hybrid DFT (HSE06) run on Al2B2As3P (Pm) finished: average nearest-neighbor distance for phosphorus atoms = 2.044 Å, average nearest-neighbor distance for arsenic atoms = 2.104 Å